{"formula": "H-decorated V_O near the interface between amorphous Al₂O₃ and the (2̄01) face of β-Ga₂O₃", "case": "0.7 Å into the amorphous Al2O3 from interface 2", "xc": "r²SCAN", "remark": "one site in one model; shallow levels aren't counted; the passivant doesn't stay bonded at the defect; its depth differs with its charge", "preferred charge state for Fermi level at VBM (β-Ga₂O₃) [e]": 3, "equilibrium charge state for EF at EC of β-Ga₂O₃ [e]": 1}